Computed values

## gallium arsenide (No. 216), O_i at the 90° Ga-core Shockley partial, Burgers vector 1/6⟨112⟩, line along ⟨110⟩, glide plane (111), core structure: glide set, with the double-period reconstruction, one defect per 16.0 Å of line
HSE06 on r²SCAN geometries results
remark: the same calculation in r2SCAN missed its lab check in Si; includes the potential of a charged line, which depends on the cell
segregation energy to the dislocation with EF at VBM + 0.45 eV, sign chosen so that positive means attraction: 2.01 eV
segregation energy to the dislocation with EF at VBM + 1.19 eV, sign chosen so that positive means attraction: 1.37 eV

## Si (Fd-3m), interstitial H at the perfect 60° dislocation, Burgers vector 1/2⟨110⟩, line along ⟨110⟩, glide plane (111), core structure: glide set, with a 5/7 ring and its core atoms paired along the line, one defect per 15.4 Å of line
HSE06 on r²SCAN geometries results
remark: the same calculation in r2SCAN missed its lab check
segregation energy to the dislocation with EF at VBM + 0.23 eV, sign chosen so that positive means attraction: 0.61 eV
segregation energy to the dislocation with EF at VBM + 0.73 eV, sign chosen so that positive means attraction: 0.89 eV

## indium phosphide (No. 216), Ga_In at the P core of the 30° Shockley partial dislocation, Burgers vector 1/6⟨112⟩, line along ⟨110⟩, glide plane (111), core structure: glide set, with its core atoms paired along the line, one defect per 16.7 Å of line
r2SCAN meta-GGA results
remark: this method missed its lab check in Si
segregation energy to the dislocation with EF at VBM + 0.49 eV, sign chosen so that positive means attraction: 0.15 eV
segregation energy to the dislocation with EF at VBM + 0.99 eV, sign chosen so that positive means attraction: 0.15 eV

## tantalum (No. 229), substitutional In (Ta site) at the 1/2⟨111⟩ dislocation of screw character, Burgers vector 1/2⟨111⟩, line along ⟨111⟩, one defect per 8.5 Å of line
DFT (PBEsol) results
remark: the same calculation in r2SCAN missed its lab check
segregation energy to the dislocation, sign chosen so that positive means attraction: 0.04 eV

## zinc sulfide (No. 216), S substituting for Zn at an undissociated screw dislocation, Burgers vector 1/2⟨110⟩, line along ⟨110⟩, core structure: shuffle set, in the middle of a six-membered ring, one defect per 15.2 Å of line
HSE06 on r²SCAN geometries results
remark: the same calculation in r2SCAN missed its lab check in Si; the core shifts or is rebuilt, so it depends on the defects' spacing
segregation energy to the dislocation with EF at VBM + 0.13 eV, sign chosen so that positive means attraction: 2.06 eV
segregation energy to the dislocation with EF at VBM + 3.19 eV, sign chosen so that positive means attraction: 2.97 eV

## silicon carbide (No. 186), Sn substituting for Si at the Si core of an intrinsic (vacancy-type) Frank partial, 4H polytype, Burgers vector 1/4[0001], line along ⟨11-20⟩, fault plane (0001), lowest core structure found, one defect per 12.3 Å of line
r2SCAN meta-GGA results
remark: this method missed its lab check in Si
Eb to the dislocation (q = 0, Eb > 0 attractive): 1.38 eV

## niobium (No. 229), iron replacing niobium at the pure edge (1/2)⟨111⟩ dislocation, Burgers vector 1/2⟨111⟩, line along ⟨112⟩, glide plane (110), one defect per 8.0 Å of line
DFT (PBEsol) results
remark: the same calculation in r2SCAN missed its lab check in other metals
segregation energy to the dislocation, sign chosen so that positive means attraction: 0.70 eV

## gallium phosphide (No. 216), substitutional In on the Ga site at the Ga core of the undissociated 60° dislocation, Burgers vector 1/2⟨110⟩, line along ⟨110⟩, glide plane (111), core structure: glide set, with a 5/7 ring and a single period, one defect per 15.4 Å of line
r2SCAN meta-GGA results
remark: this method missed its lab check in Si
Eb to the dislocation (q = 0, Eb > 0 attractive): 0.42 eV

## aluminum nitride (No. 186), interstitial Na at the threading screw (c-type) dislocation, Burgers vector [0001], line along [0001], lowest core structure found, one defect per 10.0 Å of line
HSE06 on r²SCAN geometries results
remark: the same calculation in r2SCAN missed its lab check in Si; the core shifts or is rebuilt, so it depends on the defects' spacing
segregation energy to the dislocation with EF at VBM + 1.8 eV, sign chosen so that positive means attraction: 3.73 eV
segregation energy to the dislocation with EF at VBM + 3.94 eV, sign chosen so that positive means attraction: 6.17 eV

## C (Fd-3m), C vacancy at the Lomer edge dislocation, Burgers vector 1/2⟨110⟩, line along ⟨110⟩, glide plane (001), core structure: 5/7 ring, one defect per 10.1 Å of line
HSE06 on r²SCAN geometries results
remark: the same calculation in r2SCAN missed its lab check in Si; the crystal between the cell's cores is strongly sheared
segregation energy to the dislocation with EF at VBM + 0.03 eV, sign chosen so that positive means attraction: 2.21 eV
segregation energy to the dislocation with EF at VBM + 4.49 eV, sign chosen so that positive means attraction: 3.42 eV

## gallium nitride (No. 186), Na_Ga at an a-type edge threading dislocation, Burgers vector 1/3⟨11-20⟩, line along [0001], glide plane (1-100), core structure: 8 ring, one defect per 10.4 Å of line
HSE06 on r²SCAN geometries results
remark: the same calculation in r2SCAN missed its lab check in Si; the clean core has a lower form, which was corrected for; the core shifts or is rebuilt, so it depends on the defects' spacing
segregation energy to the dislocation with EF at VBM + 0.65 eV, sign chosen so that positive means attraction: 3.43 eV
segregation energy to the dislocation with EF at VBM + 2.84 eV, sign chosen so that positive means attraction: 2.29 eV

## BAs (F-43m), O on As's site at the B core of the 30° Shockley partial, Burgers vector 1/6⟨112⟩, line along ⟨110⟩, glide plane (111), core structure: glide set, with its core atoms paired along the line, one defect per 13.5 Å of line
r2SCAN meta-GGA results
remark: this method missed its lab check in Si
Eb to the dislocation (q = +1, Eb > 0 attractive): 1.74 eV
Eb to the dislocation (q = -1, Eb > 0 attractive): 1.50 eV